When a Zn atom (neighbours O at 1.89, 1.90 and 1.92 Å; nearest metal Zn at 2.89 Å; 2.37 Å from the defect) at interstitial H (charge 0; as H on metal; nearest metals Zn at 1.8 Å, Zn at 2.4 Å, Ga at 2.4 Å, In at 2.5 Å and In at 2.9 Å) in a-InGaZnO$_4$ is calculated with r2SCAN (remark: a learned potential made the glass; the isotropic part lacks core polarization; this form is never the stable one in HSE06), the isotropic ⁶⁷Zn hyperfine coupling constant is -14.6 MHz, the smallest-magnitude ⁶⁷Zn A-tensor principal component is -13.7 MHz, the ⁶⁷Zn hyperfine coupling A$_{yy}$ (intermediate-magnitude principal value) is -14.0 MHz and the principal value of A(⁶⁷Zn) with the largest magnitude is -16.1 MHz.